First-principles data

Calculations on the etch step (*N)Si(OH)3 + H2O(g) → *NH + Si(OH)4(g) (H2O breaking the last Si-N back bond, with a neighbouring group of the surface as the proton's relay; once the site has reacted with 2 H2O) on β-Si3N4(0001) with OH and NH coverages of 6.0 and 6.0 nm⁻² (lateral cell size: 1.50 nm²) with HSE06-D3(BJ)//r²SCAN+rVV10 with a CCSD(T) cluster correction (remark: r2SCAN+rVV10 missed its lab check on barriers; the reference surface relaxed to a lower form; the surface is metastable, as it has a lower form) yield an activation energy E_a with respect to the adsorbed reactant state of 1.91 eV, a transition-state energy minus the sum of the isolated reactant energies of 1.32 eV and an energy barrier for the back reaction from the adsorbed product complex of 2.03 eV.

Calculations on the etch step (*O)Si(CH3)3 + HF(g) + H2O(g) → *OH + H2O(g) + SiF(CH3)3(g) (HF breaking the last Si-O back bond, with H2O as the proton's relay) on α-cristobalite SiO2(101) with 2.4 OSiMe3 and 2.4 OH per nm² (1.63 nm² cell) with HSE06-D3(BJ)//r²SCAN+rVV10 (remark: r2SCAN+rVV10 missed its lab check on barriers) yield an energy barrier from the adsorbed state of 1.81 eV, a relative energy of the transition state, with the separated reactants as zero of 0.46 eV and an energy barrier of the back reaction from the adsorbed products of 1.68 eV.

Calculations on the reaction O-H* + GeBr4 → O-GeBr3* + HBr (first ligand exchange) on hydroxylated α-Al2O3(0001) with 15.3 bridging OH per nm² (computational cell spanning 1.37 nm^2) with HSE06-D3(BJ)//r²SCAN+rVV10 (remark: r2SCAN+rVV10 missed its lab check on barriers; a lower path may exist; the saddle covers only part of the step) yield a reaction barrier with respect to the adsorbed initial state of 0.70 eV, an energy of the activated complex with the isolated reactants taken as zero of -0.05 eV and an overall energy barrier including desorption (largest rise from any state to a subsequent one) of 0.87 eV.

With rev-vdW-DF2//r²SCAN+rVV10, we obtain for the etch step (*Si)(*SiH)2SiF + HF(g) + NH3(g) → (*SiH)2SiF2 + *SiH + NH3(g) (HF breaking the Si-Si back bond, with NH3 as the proton's relay) on H-Si(110) surface with each top Si atom singly terminated (lateral cell size: 1.25 nm²) (remark: r2SCAN+rVV10 missed its lab check on barriers; the saddle may be that of another motion) an activation energy E_a with respect to the adsorbed reactant state of 1.16 eV, a transition-state energy minus the sum of the isolated reactant energies of 0.21 eV, an energy barrier for the back reaction from the adsorbed product complex of 1.29 eV and an overall energy barrier (largest increase from any state to a subsequent one, including desorption) of 1.16 eV.

Calculations on the etch step (*Ge)(*GeH)GeCl2 + HCl(g) → (*Ge)GeCl3 + *GeH2 (HCl breaking the Ge-Ge chain bond; once the site has reacted with 1 HCl) on H-Ge(110) surface with each top Ge atom singly terminated (lateral cell size: 1.36 nm²) with HSE06-D3(BJ)//r²SCAN+rVV10 with a ωB97M-V cluster correction (remark: r2SCAN+rVV10 missed its lab check on barriers; a higher saddle may lie on the way; other bonds change too; the saddle covers only a later part of the step) yield an activation energy E_a with respect to the adsorbed reactant state of 1.85 eV and a transition-state energy minus the sum of the isolated reactant energies of 1.58 eV.

With HSE06-D3(BJ)//r²SCAN+rVV10, we obtain for the etch step (*F)(*SbH)GaF2 → the surface without it + GaF3(g) (GaF3 leaving; once the site has reacted with 3 HF) on bare GaSb(110) surface (in-plane supercell area: 1.58 nm2) (remark: not checked against measurements; no saddle was found) an activation energy barrier of 1.68 eV.

Calculations on the reaction F* + H* → HF(g) (recombinative desorption) at the two atoms of one dimer (Ge-F and Ge-H) on 2×1-reconstructed Si(001) with all other surface sites terminated by Cl (computational cell spanning 2.36 nm^2) with rev-vdW-DF2//r²SCAN+rVV10 (remark: r2SCAN+rVV10 missed its lab check on barriers) yield an activation energy E_a of 1.57 eV and a back-reaction barrier from the surface-bound products of 0.41 eV.

With r²SCAN+rVV10, we obtain for the etch step *OH + *OH → *O + H2O(g) (H2O forming from OH and a neighbouring OH; once the site has reacted with 2 HBr) on bare anatase TiO2(101) (1.16 nm² cell) (remark: not checked against measurements; the initial surface may have a lower form) a ΔE‡ of 0.84 eV and an energy barrier for the back reaction from the adsorbed product complex of 0.33 eV.

With HSE06-D3(BJ)//r²SCAN+rVV10, we obtain for the reaction OH* + aniline → NHPh* + H2O (surface group's replacement) on hydroxylated hexagonal La2O3(0001) surface with 10.0 OH/nm² (1.20 nm² simulation cell) (remark: not checked against measurements; a higher saddle may lie on the way; a more strongly bound state lies off this path; the barrier may be largely the molecule's release from another site; the product isn't quite the equation's; the saddle covers only part of the step; the saddle may be that of another motion) an energy barrier measured from the adsorbed state of 0.83 eV and an overall energy barrier including desorption (largest rise from any state to a later one) of 1.41 eV.